crystal	space group	theory	electron band mass [m_e]
Ag2MgSnCl6	No. 146	PBEsol	0.89